Relaxed structures from a DFT study of CFO adsorbed on Pt(111)

They can include metastable forms and reference structures, such as a clean host or a free molecule. Learned potentials proposed many of the starting structures, and made any amorphous part.

A slab (CFOPt76), relaxed in rev-vdW-DF2 with the first 38 atoms held:
79
Lattice="12.1874 0 0 -6.0937 10.5546 0 0 0 22.5" pbc="T T F"
Pt 0 0 6
Pt 4.811 0.555 6
Pt 9.622 1.111 6
Pt 2.245 1.667 6
Pt 7.056 2.222 6
Pt -0.321 2.777 6
Pt 4.49 3.333 6
Pt 9.301 3.889 6
Pt 1.924 4.444 6
Pt 6.735 5 6
Pt -0.641 5.555 6
Pt 4.169 6.111 6
Pt -3.207 6.666 6
Pt 1.604 7.222 6
Pt 6.414 7.777 6
Pt -0.962 8.333 6
Pt 3.849 8.888 6
Pt -3.528 9.444 6
Pt 1.283 9.999 6
Pt 3.207 0.37 8.283
Pt 8.018 0.926 8.283
Pt 0.641 1.481 8.283
Pt 5.452 2.037 8.283
Pt 10.263 2.592 8.283
Pt 2.886 3.148 8.283
Pt 7.697 3.703 8.283
Pt 0.321 4.259 8.283
Pt 5.132 4.814 8.283
Pt -2.245 5.37 8.283
Pt 2.566 5.925 8.283
Pt 7.377 6.481 8.283
Pt 0 7.036 8.283
Pt 4.811 7.592 8.283
Pt -2.566 8.147 8.283
Pt 2.245 8.703 8.283
Pt -5.132 9.258 8.283
Pt -0.321 9.814 8.283
Pt 4.49 10.369 8.283
Pt 1.614 0.18 10.525
Pt 6.425 0.739 10.54
Pt 11.24 1.299 10.538
Pt 3.861 1.854 10.55
Pt 8.667 2.41 10.537
Pt -1.268 4.072 10.545
Pt 8.354 5.178 10.536
Pt 5.789 6.293 10.532
Pt -1.576 6.84 10.538
Pt 3.213 7.412 10.533
Pt -4.153 7.955 10.536
Pt 0.654 8.508 10.537
Pt 5.462 9.072 10.54
Pt -1.911 9.621 10.537
Pt 2.894 10.188 10.539
Pt 1.3 2.977 10.567
Pt 6.08 3.515 10.578
Pt 3.531 4.63 10.554
Pt 0.996 5.712 10.6
Pt 0.018 0.005 12.832
Pt 4.841 0.55 12.826
Pt 9.645 1.118 12.833
Pt 2.249 1.624 12.799
Pt 7.11 2.219 12.842
Pt -0.311 2.775 12.835
Pt 9.335 3.899 12.839
Pt 6.794 5.028 12.836
Pt -0.629 5.574 12.85
Pt 4.223 6.166 12.795
Pt -3.174 6.681 12.833
Pt 1.626 7.256 12.838
Pt 6.455 7.794 12.832
Pt -0.932 8.338 12.836
Pt 3.876 8.909 12.834
Pt -3.498 9.443 12.831
Pt 1.309 10.012 12.837
Pt 4.576 3.349 12.871
Pt 1.948 4.458 12.985
C 2.609 4.124 14.792
O 3.715 3.653 15.045
F 1.818 4.431 15.831

A slab (CFOPt76), relaxed in rev-vdW-DF2 with the first 38 atoms held:
79
Lattice="12.1874 0 0 -6.0937 10.5546 0 0 0 22.5" pbc="T T F"
Pt 0 0 6
Pt 4.811 0.555 6
Pt 9.622 1.111 6
Pt 2.245 1.667 6
Pt 7.056 2.222 6
Pt -0.321 2.777 6
Pt 4.49 3.333 6
Pt 9.301 3.889 6
Pt 1.924 4.444 6
Pt 6.735 5 6
Pt -0.641 5.555 6
Pt 4.169 6.111 6
Pt -3.207 6.666 6
Pt 1.604 7.222 6
Pt 6.414 7.777 6
Pt -0.962 8.333 6
Pt 3.849 8.888 6
Pt -3.528 9.444 6
Pt 1.283 9.999 6
Pt 3.207 0.37 8.283
Pt 8.018 0.926 8.283
Pt 0.641 1.481 8.283
Pt 5.452 2.037 8.283
Pt 10.263 2.592 8.283
Pt 2.886 3.148 8.283
Pt 7.697 3.703 8.283
Pt 0.321 4.259 8.283
Pt 5.132 4.814 8.283
Pt -2.245 5.37 8.283
Pt 2.566 5.925 8.283
Pt 7.377 6.481 8.283
Pt 0 7.036 8.283
Pt 4.811 7.592 8.283
Pt -2.566 8.147 8.283
Pt 2.245 8.703 8.283
Pt -5.132 9.258 8.283
Pt -0.321 9.814 8.283
Pt 4.49 10.369 8.283
Pt 1.599 0.185 10.538
Pt 6.42 0.737 10.542
Pt 3.85 1.849 10.539
Pt 1.281 2.958 10.537
Pt 6.103 3.511 10.536
Pt -1.281 4.071 10.542
Pt 3.531 4.627 10.538
Pt 8.343 5.174 10.537
Pt 0.965 5.738 10.541
Pt 5.777 6.291 10.541
Pt -1.601 6.849 10.54
Pt 3.211 7.41 10.538
Pt -4.168 7.958 10.54
Pt 0.649 8.518 10.537
Pt 5.455 9.071 10.541
Pt -1.923 9.627 10.54
Pt 11.209 1.291 10.577
Pt 8.678 2.387 10.581
Pt 2.899 10.2 10.572
Pt 0.023 -0.001 12.832
Pt 4.817 0.563 12.832
Pt 2.256 1.672 12.832
Pt 7.048 2.239 12.83
Pt -0.299 2.792 12.825
Pt 4.494 3.343 12.831
Pt 9.305 3.913 12.833
Pt 1.937 4.452 12.832
Pt 6.742 5.007 12.833
Pt -0.633 5.562 12.834
Pt 4.178 6.11 12.834
Pt -3.201 6.676 12.832
Pt 1.61 7.226 12.833
Pt 6.423 7.781 12.834
Pt -0.959 8.338 12.831
Pt 3.859 8.873 12.826
Pt -3.517 9.448 12.832
Pt 1.281 9.994 12.827
Pt 9.628 1.12 13.03
C 9.54 1.032 15.006
F 10.53 1.768 15.608
O 8.75 0.434 15.669

A slab (CFOPt76), relaxed in rev-vdW-DF2 with the first 38 atoms held:
79
Lattice="12.1874 0 0 -6.0937 10.5546 0 0 0 22.5" pbc="T T F"
Pt 0 0 6
Pt 4.811 0.555 6
Pt 9.622 1.111 6
Pt 2.245 1.667 6
Pt 7.056 2.222 6
Pt -0.321 2.777 6
Pt 4.49 3.333 6
Pt 9.301 3.889 6
Pt 1.924 4.444 6
Pt 6.735 5 6
Pt -0.641 5.555 6
Pt 4.169 6.111 6
Pt -3.207 6.666 6
Pt 1.604 7.222 6
Pt 6.414 7.777 6
Pt -0.962 8.333 6
Pt 3.849 8.888 6
Pt -3.528 9.444 6
Pt 1.283 9.999 6
Pt 3.207 0.37 8.283
Pt 8.018 0.926 8.283
Pt 0.641 1.481 8.283
Pt 5.452 2.037 8.283
Pt 10.263 2.592 8.283
Pt 2.886 3.148 8.283
Pt 7.697 3.703 8.283
Pt 0.321 4.259 8.283
Pt 5.132 4.814 8.283
Pt -2.245 5.37 8.283
Pt 2.566 5.925 8.283
Pt 7.377 6.481 8.283
Pt 0 7.036 8.283
Pt 4.811 7.592 8.283
Pt -2.566 8.147 8.283
Pt 2.245 8.703 8.283
Pt -5.132 9.258 8.283
Pt -0.321 9.814 8.283
Pt 4.49 10.369 8.283
Pt 1.607 0.182 10.542
Pt 6.419 0.739 10.538
Pt 11.23 1.286 10.535
Pt 3.853 1.851 10.541
Pt 8.664 2.402 10.541
Pt 1.286 2.961 10.539
Pt 6.099 3.523 10.539
Pt -1.281 4.07 10.54
Pt 3.537 4.631 10.537
Pt 8.341 5.183 10.541
Pt 0.965 5.739 10.54
Pt -1.606 6.852 10.537
Pt 3.213 7.404 10.542
Pt 0.645 8.516 10.539
Pt -1.925 9.625 10.538
Pt 2.897 10.177 10.538
Pt 5.788 6.312 10.576
Pt -4.184 7.958 10.573
Pt 5.47 9.052 10.58
Pt 0.003 0.027 12.829
Pt 4.825 0.565 12.832
Pt 9.63 1.12 12.833
Pt 2.256 1.675 12.833
Pt 7.065 2.224 12.834
Pt -0.312 2.788 12.832
Pt 4.499 3.339 12.834
Pt 9.31 3.893 12.834
Pt 1.929 4.45 12.831
Pt 6.745 4.99 12.833
Pt -0.627 5.559 12.832
Pt 4.169 6.106 12.825
Pt -3.179 6.663 12.826
Pt 1.612 7.23 12.833
Pt -0.949 8.338 12.832
Pt 3.842 8.903 12.834
Pt -3.505 9.458 12.827
Pt 1.288 10.01 12.832
Pt 6.421 7.787 13.03
C 6.554 7.866 15.002
F 5.572 7.139 15.625
O -4.824 8.457 15.648

A slab (CFOPt76), relaxed in rev-vdW-DF2 with the first 38 atoms held:
79
Lattice="12.1874 0 0 -6.0937 10.5546 0 0 0 22.5" pbc="T T F"
Pt 0 0 6
Pt 4.811 0.555 6
Pt 9.622 1.111 6
Pt 2.245 1.667 6
Pt 7.056 2.222 6
Pt -0.321 2.777 6
Pt 4.49 3.333 6
Pt 9.301 3.889 6
Pt 1.924 4.444 6
Pt 6.735 5 6
Pt -0.641 5.555 6
Pt 4.169 6.111 6
Pt -3.207 6.666 6
Pt 1.604 7.222 6
Pt 6.414 7.777 6
Pt -0.962 8.333 6
Pt 3.849 8.888 6
Pt -3.528 9.444 6
Pt 1.283 9.999 6
Pt 3.207 0.37 8.283
Pt 8.018 0.926 8.283
Pt 0.641 1.481 8.283
Pt 5.452 2.037 8.283
Pt 10.263 2.592 8.283
Pt 2.886 3.148 8.283
Pt 7.697 3.703 8.283
Pt 0.321 4.259 8.283
Pt 5.132 4.814 8.283
Pt -2.245 5.37 8.283
Pt 2.566 5.925 8.283
Pt 7.377 6.481 8.283
Pt 0 7.036 8.283
Pt 4.811 7.592 8.283
Pt -2.566 8.147 8.283
Pt 2.245 8.703 8.283
Pt -5.132 9.258 8.283
Pt -0.321 9.814 8.283
Pt 4.49 10.369 8.283
Pt 6.409 0.748 10.537
Pt 11.221 1.298 10.531
Pt 3.845 1.857 10.539
Pt 8.654 2.423 10.536
Pt 1.278 2.96 10.534
Pt 6.099 3.535 10.541
Pt -1.287 4.076 10.538
Pt 3.527 4.635 10.538
Pt 0.961 5.744 10.535
Pt 5.771 6.304 10.537
Pt 3.193 7.414 10.537
Pt 5.446 9.079 10.539
Pt 2.869 10.186 10.537
Pt 1.621 0.161 10.594
Pt 8.352 5.219 10.572
Pt -1.606 6.858 10.56
Pt -4.16 7.959 10.569
Pt 0.607 8.517 10.572
Pt -1.922 9.62 10.571
Pt 12.112 0.047 12.845
Pt 4.809 0.604 12.815
Pt 9.596 1.129 12.829
Pt 2.234 1.759 12.847
Pt 7.051 2.247 12.83
Pt -0.333 2.793 12.839
Pt 4.498 3.376 12.836
Pt 9.294 3.889 12.841
Pt 1.933 4.474 12.834
Pt 6.744 5.038 12.835
Pt -0.608 5.523 12.819
Pt 4.169 6.137 12.832
Pt 1.614 7.232 12.844
Pt 6.386 7.801 12.816
Pt 3.818 8.915 12.835
Pt 1.254 10.011 12.835
Pt -3.175 6.649 12.948
Pt -0.944 8.311 12.95
Pt -3.636 9.601 12.87
C -2.354 7.872 14.464
O -3.085 8.857 14.806
F -1.845 7.186 15.518

A slab (CFOPt76), relaxed in rev-vdW-DF2 with the first 38 atoms held:
79
Lattice="12.1874 0 0 -6.0937 10.5546 0 0 0 22.5" pbc="T T F"
Pt 0 0 6
Pt 4.811 0.555 6
Pt 9.622 1.111 6
Pt 2.245 1.667 6
Pt 7.056 2.222 6
Pt -0.321 2.777 6
Pt 4.49 3.333 6
Pt 9.301 3.889 6
Pt 1.924 4.444 6
Pt 6.735 5 6
Pt -0.641 5.555 6
Pt 4.169 6.111 6
Pt -3.207 6.666 6
Pt 1.604 7.222 6
Pt 6.414 7.777 6
Pt -0.962 8.333 6
Pt 3.849 8.888 6
Pt -3.528 9.444 6
Pt 1.283 9.999 6
Pt 3.207 0.37 8.283
Pt 8.018 0.926 8.283
Pt 0.641 1.481 8.283
Pt 5.452 2.037 8.283
Pt 10.263 2.592 8.283
Pt 2.886 3.148 8.283
Pt 7.697 3.703 8.283
Pt 0.321 4.259 8.283
Pt 5.132 4.814 8.283
Pt -2.245 5.37 8.283
Pt 2.566 5.925 8.283
Pt 7.377 6.481 8.283
Pt 0 7.036 8.283
Pt 4.811 7.592 8.283
Pt -2.566 8.147 8.283
Pt 2.245 8.703 8.283
Pt -5.132 9.258 8.283
Pt -0.321 9.814 8.283
Pt 4.49 10.369 8.283
Pt 1.601 0.186 10.537
Pt 6.421 0.738 10.541
Pt 3.852 1.849 10.539
Pt 1.282 2.959 10.538
Pt 6.105 3.51 10.538
Pt -1.28 4.071 10.543
Pt 3.533 4.627 10.538
Pt 8.343 5.175 10.535
Pt 0.967 5.74 10.541
Pt 5.777 6.291 10.541
Pt -1.6 6.85 10.539
Pt 3.212 7.412 10.539
Pt -4.168 7.959 10.54
Pt 0.651 8.52 10.537
Pt 5.455 9.072 10.541
Pt -1.922 9.627 10.54
Pt 11.211 1.292 10.574
Pt 8.677 2.386 10.581
Pt 2.901 10.201 10.576
Pt 4.819 0.564 12.833
Pt 2.258 1.672 12.832
Pt 7.05 2.237 12.834
Pt -0.298 2.792 12.828
Pt 4.495 3.344 12.831
Pt 9.304 3.916 12.829
Pt 1.938 4.454 12.832
Pt 6.743 5.008 12.833
Pt -0.631 5.564 12.833
Pt 4.178 6.113 12.834
Pt -3.199 6.677 12.832
Pt 1.612 7.228 12.834
Pt 6.423 7.782 12.833
Pt -0.957 8.339 12.831
Pt 3.859 8.879 12.833
Pt -3.513 9.447 12.831
Pt 1.283 9.995 12.826
Pt -6.066 10.552 12.826
Pt 9.628 1.121 13.031
C 9.755 1.197 15.005
F 8.764 0.479 15.623
O 10.567 1.78 15.655
